the transition state of the gas-phase protolysis ZrCl4 + (CH3)2NNH2 → Zr(CH3N(CH3)NH)Cl3 + HCl (singlet path) was studied in ωB97X-D3(BJ), where its Zr-Cl distance (breaking bond) equals 3.07 Å, its Zr-Cl Mayer bond order (breaking bond) equals 0.28, its H-N distance (breaking bond) equals 1.67 Å, its H-N Mayer bond order (breaking bond) equals 0.11, its Zr-N distance (forming bond) equals 2.09 Å and its Zr-N Mayer bond order (forming bond) equals 1.11.